Computed values

Task: estimate the r²SCAN result for the (110) surface of RhPd4Ni4 (I4/mmm) (22.4 Å film).
Answer: work function 4.83 eV